DFT results

We ran r2SCAN+rVV10//rev-vdW-DF2 on the reaction N2* → 2 N* on Mo(110) precovered with 10.7 F per nm² (1.12 nm² cell) (remark: not checked against measurements; the layer rearranges into a higher form than its reference, and a lower one may exist; the layer has a lower arrangement that the search missed) and found that its ΔE_rxn (species adsorbed separately) is -1.95 eV.
When an oxygen dopant on a carbon site (O_{C}) in 4H-SiC (4H polytype, hexagonal (h) C site, charge +2, no free-carrier scattering, 1e20 defects/cm³) is calculated with PBEsol (partly with r2SCAN force constants) + T-matrix and Boltzmann transport (remark: the same calculation in r2SCAN missed its lab check on dopants that give free carriers; the defect's scattering is probably a little low), the mean phonon-defect scattering rate τ⁻¹ at 2 THz from the force-constant perturbation V_K alone is 0.15 ns⁻¹, the mean phonon-defect scattering rate τ⁻¹ at 3 THz from the force-constant perturbation V_K alone is 0.94 ns⁻¹, the mean phonon-defect scattering rate τ⁻¹ at 4 THz from the force-constant perturbation V_K alone is 4.5 ns⁻¹, the mean phonon-defect scattering rate τ⁻¹ at 6 THz from the force-constant perturbation V_K alone is 150 ns⁻¹, the mean phonon-defect scattering rate τ⁻¹ at 8 THz from the force-constant perturbation V_K alone is 67 ns⁻¹ and the mean phonon-defect scattering rate τ⁻¹ at 12 THz from the force-constant perturbation V_K alone is 100 ns⁻¹.